| crystal | space group | functional | remark | γ_surf [J/m2] |
|---|---|---|---|---|
| Pd₇Se₄ (101) | P2₁2₁2, #18 | r2SCAN | perhaps lowered by a distortion | 0.9 |